Computed values

According to HSE, AlCoRhMn (space group No. 215) has a calculated electronic band gap of 0.00 eV.
At the HSE level, Ni2GeS4 (space group Fd-3m) (+3% biaxial strain in the (001) plane) (remark: doubtful: the cells may differ in a second way, such as a distortion that only some of them made, so their differences needn't come from the stated change) shows a calculated electronic band gap of 0.00 eV.
According to HSE, La$_2$STeH$_2$ (space group No. 164) (uniaxial strain ∥ [1$\bar{1}$00]: +3%, transverse dimensions constant) has a calculated electronic band gap of 2.49 eV.
At the HSE level, InTlNa$_2$Br$_4$ (space group No. 74) shows a calculated electronic band gap of 3.08 eV.